{"formula": "LiNiMnO4", "sg": "Imma, No. 74", "xc": "r2SCAN+U", "volume [Å³ per atom]": 9.6}
{"formula": "CdGaAsPo", "sg": "P3m1, No. 156", "xc": "DFT (r2SCAN)", "volume [Å³ per atom]": 29.7}
{"formula": "ZnGeC", "sg": "P1, No. 1", "xc": "DFT (r2SCAN)", "remark": "the magnetic order is undecided", "net moment [μB per atom]": 0.01}
{"formula": "GeSiSe4", "sg": "P2_1/c, No. 14", "xc": "DFT (r2SCAN)", "energy of formation [eV per atom]": -0.42}
{"formula": "NaCo(CO3)2", "sg": "R-3, No. 148", "xc": "r2SCAN+U", "density [g/cm³]": 3.46, "energy above competing phases [meV/atom]": -15}
{"formula": "1T-chromium disulfide (0001) surface", "xc": "r2SCAN+rVV10", "surface energy [J/m²]": 0.29}
{"formula": "AgInS2", "sg": "R-3m", "case": "(10-11) surface", "xc": "DFT (r2SCAN)", "ionization potential [eV]": 5.71}
{"formula": "Mg2CoSe3", "sg": "P2/m, No. 10", "xc": "r2SCAN+rVV10", "volume [Å³ per atom]": 20.6}
{"formula": "V4PdGa3", "sg": "P-4m2", "xc": "DFT-PBEsol", "density [g/cm³]": 7.90, "energy above competing phases [meV/atom]": 54, "states at Fermi level [per eV per atom]": 1.00}
{"formula": "Fe4Sb", "sg": "I4/mmm", "xc": "DFT (r2SCAN)", "largest atomic moment [μB]": 2.96, "magnetisation [T]": 1.84, "size of the spin polarisation at Fermi level [%]": 35, "lead of parallel spins over the best other order [meV per magnetic atom]": 32}
{"formula": "SrSn2O5", "sg": "Cmcm, No. 63", "xc": "DFT (r2SCAN)", "density [g/cm³]": 6.13, "energy above competing phases [meV/atom]": 106, "cohesive energy [eV/atom]": 4.96}
{"formula": "MgNi4S5", "sg": "I4/mmm, No. 139", "xc": "r2SCAN+rVV10", "density [g/cm³]": 4.77, "energy above competing phases [meV/atom]": 62, "cohesive energy [eV/atom]": 4.37}
{"formula": "BaFe2TeO6", "sg": "Cmc21", "xc": "DFT (r2SCAN)", "shear modulus [GPa]": 48, "Young's modulus [GPa]": 123}
{"formula": "WCuSi2", "sg": "P21", "xc": "DFT (r2SCAN)", "density [g/cm³]": 9.35, "energy above competing phases [meV/atom]": 249, "cohesive energy [eV/atom]": 5.28, "states at Fermi level [per eV per atom]": 0.41}
{"formula": "BiRh3S6", "sg": "Pca2_1, No. 29", "xc": "r2SCAN+rVV10", "energy of formation [eV per atom]": -0.53}
{"formula": "CmSI", "sg": "Pmmn", "xc": "hybrid DFT (HSE06)", "calculated band gap [eV]": 3.45}